Calculated properties

A two-dimensional structure of V2Sn3O8 (C2) (1-layer slab) was studied in rev-vdW-DF2, where its mean electron mass equals 1.40 m_e.
Within DFT (PBEsol), a two-dimensional structure of SnGe3O4 is found to have a mean electron mass of 0.71 m_e.
Zn4Se2TeS (I-42m) was studied in DFT (r2SCAN), where its mean electron mass equals 0.14 m_e.
Within DFT (PBEsol), Al2Ga2GeO8 (C2/m) is found to have a mean electron mass of 0.33 m_e.